First-principles data

compound & case & method & remark & result \\
\hline
Zn_In-H complex near the a-HfO$_{2}$/a-In$_{2}$O$_{3}$ interface & 3.1 Å into the amorphous In2O3 from interface 1 & r2SCAN meta-GGA & one site in one model; includes a wider rearrangement of the stack; not checked against measurements & hydrogen binding energy (positive when bound, relative to the free atom) for a charge-conserving reaction at q = +2 5.16 eV; binding energy with respect to atomic H (positive = exothermic binding) at E$_{F}$ = E$_{V}$ of amorphous In$_{2}$O$_{3}$ 5.16 eV \\
N on Si's site with added H near the interface of nitrided SiO2 on 4H-SiC(11-20) & 2.3 Å into the 4H-SiC from interface 1 & HSE06 hybrid DFT & one site in one model; includes a wider rearrangement of the stack; the passivant doesn't stay bonded at the defect; its depth differs with its charge; not checked against measurements & hydrogen binding energy (positive when bound, relative to the free atom) for a charge-conserving reaction at q = +1 2.07 eV; binding energy with respect to free atomic hydrogen (positive when bound) for E$_{F}$ at the valence band edge of 4H-SiC 3.39 eV \\
Pt on Si's site with added H near the interface of Si3N4 on Si(001) & 3.9 Å into the Si from interface 1 & r2SCAN meta-GGA & one site in one model; not checked against measurements & hydrogen binding energy (positive when bound, relative to the free atom) for a charge-conserving reaction at q = +1 2.22 eV; hydrogen binding energy (positive when bound, relative to the free atom) for a charge-conserving reaction at q = 0 2.08 eV; hydrogen binding energy (positive when bound, relative to the free atom) for a charge-conserving reaction at q = -1 2.40 eV; hydrogen binding energy (positive when bound, relative to the free atom) for a charge-conserving reaction at q = -2 2.45 eV; E$_{bind}$ (isolated H atom reference, E$_{F}$ = E$_{VBM}$(Si), > 0 if bound) 2.16 eV; binding energy relative to an isolated H atom with the Fermi level at Si midgap (positive = bound) 2.08 eV \\
O-deficient site (V_O) with added H close to the a-La$_{2}$O$_{3}$/a-SiO$_{2}$ interface & 0.3 Å into the amorphous SiO2 from interface 1 & HSE06 hybrid DFT & one site in one model; the passivant doesn't stay bonded at the defect; includes a wider rearrangement of the stack; an unsure charge correction; its depth differs with its charge; not checked against measurements & binding energy with respect to atomic H (positive = exothermic binding) at E$_{F}$ = E$_{V}$ of amorphous La$_{2}$O$_{3}$ 4.48 eV \\